Computed values

r²SCAN predicts that C at an interstitial site (Cᵢ) in Pd₈As [Cmmm] has an interstitial carbon binding energy of -0.34 eV, a volume occupied by a single inserted C atom of 8.3 Å^3 and a Δμ_tot of the cell upon incorporation of a single C atom of 0.00 μ_B.
r²SCAN+U predicts that Mg₃Fe₈Ti(SO₄)₈F₈ [P1] (remark: the magnetic order is undecided) has a magnetization M of 0.03 μB per atom.
r²SCAN+rVV10 gives TiV₂MoO₁₀ [P2₁] a ΔH_f of -2.56 eV/atom.
HSEsol gives ZnGa₁₄GeN₁₆ [P4̄m2] a ΔH_f of -0.58 eV/atom.
r²SCAN gives Zr₃Co₄Ge₄ [Immm] a ΔH_f of -0.60 eV/atom.
HSE06 gives Sc₂TiO₅ [Cmc2₁] a magnetization M of 0.00 μB per atom.
HSE06 predicts that Mg6Hf9N16 [C2/m] has a calculated electronic band gap of 1.98 eV.
PBEsol predicts that the (100) surface of LuZrCo2Si2 [P21/m] (no spin) has a vacuum work function of 2.63 eV.
r²SCAN gives ThCu₄Al₈ [I4/mmm] (face: (0 0 1)) a weighted surface energy of the Wulff shape of 1.20 J/m2, a Wulff area fraction of the main facet family of 31 %, an equilibrium morphology flatness of 1, a particle elongation (Gibbs–Wulff construction) of 1.03, a particle sphericity from the Wulff construction of 0.96 and a formation energy ΔE_f for a 5 nm crystallite of -0.160 eV/atom.
HSE06 gives KV2Mo2O8(AsO4) [P-1] a calculated electronic band gap of 2.79 eV.
r²SCAN predicts that Y₂CuAl₃ [P6₃/mmc] has a magnetization M of 0.00 μB per atom.
PBEsol predicts that the (210) surface of Hf2ReZn [Fm-3m] has a surface energy per unit area of 2.36 J/m2.
r²SCAN+rVV10 predicts that CaAlAs [P4/nmm] has a ΔH_f of -0.76 eV/atom.
r²SCAN gives Cr₃Pt₂N₂ [P3̄m1] a shear modulus of 111 GPa and a Young modulus of 285 GPa.
r²SCAN predicts that Ti₃W₂NiCu₃ [I4mm] has a bulk resistivity at room temperature of 22.2 μΩ cm.
HSE06 with spin-orbit coupling where it matters, averaged at 300 K, over all directions gives Mg₂ZnBeTe₄ [Pmn2₁] (carriers: holes) a HSE06 mean hole effective mass m_h* of 0.60 mₑ.
r²SCAN gives LuCuSe₂ [C2/m] a calculated E_g^dir of 1.55 eV.
r²SCAN gives CeSiO₄ (100) [I4₁/amd] an IP of 7.34 eV.
r²SCAN predicts that LaAcO₃ [P3m1] has a bulk modulus B_0 of 112 GPa.
r²SCAN predicts that CdGa₃As₃Te (101̄0) [P6₃mc] (against: TiO2) has an ionisation potential from a semi-local functional of 4.96 eV and an electron affinity (semilocal DFT) of 4.33 eV.
r²SCAN+rVV10 gives AcScS₃ (100) [Pnma] an IP of 6.26 eV.
HSE06 gives ZnGa₄SnSi₃O₁₅ [P2₁/m] (carriers: electrons) a HSE06 electron effective mass along the lightest direction of 0.36 mₑ, a HSE06 electron effective mass along the heaviest direction of 0.54 mₑ, an assured conduction-band density of states effective mass at the HSE06 level of 0.45 mₑ, a HSE06 conduction-band complexity factor of 1, an assured HSE06 conduction-band complexity factor of 1 and a HSE06 minimum direct CB1–CB2 splitting near the CBM of 1.25 eV.
r²SCAN+rVV10 gives RbAlSi [Pnma] (treated as non-magnetic) a mean atomic volume of 31.0 Å³/atom.
r²SCAN+U predicts that CaVO₂ [R3̄m] has a shear modulus of 98 GPa and a Young modulus of 240 GPa.
r²SCAN gives Cu₂HgGa (001) [P4/nmm] a vacuum work function of 4.48 eV.
r²SCAN predicts that Zn2GaPN4 [P21] has a mean atomic volume of 10.7 Å³/atom.
r²SCAN predicts that LaY₂Ge₂Te [Pmmn] has a ΔH_f of -1.18 eV/atom.
r²SCAN gives Ni₈Cu₃In₄Sn₄ [Amm2] a shear modulus of 50 GPa and a Young modulus of 132 GPa.
r²SCAN gives Cu₃Ga₂IrO₆ [P6₃/mcm] a density of 7.57 g cm⁻³, a formation energy with respect to competing phases of 46 meV per atom and an E_coh per atom of 4.67 eV/atom.
r²SCAN predicts that Tl₂ZnB₂O₅ [C2/c] has a density of 6.26 g cm⁻³, a formation energy with respect to competing phases of 45 meV per atom and an E_coh per atom of 5.08 eV/atom.
r²SCAN gives tetragonal Sr₂FeMoO₆ [I4/m] a largest site-resolved magnetic moment of 3.74 μ_B, a magnetic polarization J of 0.38 T, a magnitude of the spin polarization at the Fermi level of 100 % and an energy advantage of parallel spin alignment over the best alternative arrangement of 123 meV per magnetic atom. In the lab, Sr2FeMoO6 (I4/m) shows a saturation magnetisation of 0.251 T (tetragonal double perovskite, room-temperature value implied).
r²SCAN gives Mg₂Ta₂Mo₃Si₂N₁₀ [P3m1] a ΔH_f of -1.10 eV/atom.